## monoclinic TlRbTe₃ (C2/c)
r2SCAN+rVV10 results
theoretical density: 6.10 g cm⁻³
energy above the lowest-energy combination of other phases: 20 meV/atom
cohesive energy (E_coh): 2.68 eV/atom

## rhombohedral ZnRb₄Sb₂ (R-3m)
r2SCAN+rVV10 results
theoretical density: 3.33 g cm⁻³
cohesive energy (E_coh): 2.05 eV/atom

## sulvanite NbCu₃Te₄
r2SCAN meta-GGA results
theoretical density: 6.22 g cm⁻³
energy above the lowest-energy combination of other phases: -108 meV/atom
cohesive energy (E_coh): 3.76 eV/atom

## orthorhombic Nb₂Ba₂O₇ (Cmc2₁)
r2SCAN meta-GGA results
theoretical density: 5.77 g cm⁻³
energy above the lowest-energy combination of other phases: 10 meV/atom
cohesive energy (E_coh): 6.52 eV/atom

## cadmium silicon phosphide chalcopyrite
r2SCAN+rVV10 results
theoretical density: 3.99 g cm⁻³
energy above the lowest-energy combination of other phases: -121 meV/atom
cohesive energy (E_coh): 3.59 eV/atom
experiment: density 3.97 g/cm³ (298 K, pycnometry)

## orthorhombic SnNiAc (Pnma)
r2SCAN meta-GGA results
theoretical density: 9.21 g cm⁻³
energy above the lowest-energy combination of other phases: 65 meV/atom
cohesive energy (E_coh): 4.34 eV/atom
DOS at EF: 0.76 per eV per atom

## orthorhombic Pd₂YbLa₂ (Cmmm)
GGA-PBE results
theoretical density: 7.70 g cm⁻³
energy above the lowest-energy combination of other phases: 31 meV/atom
cohesive energy (E_coh): 4.17 eV/atom
DOS at EF: 0.90 per eV per atom

## triclinic mercury(I) sulfate (P1)
r2SCAN+rVV10 results
theoretical density: 7.22 g cm⁻³
cohesive energy (E_coh): 3.32 eV/atom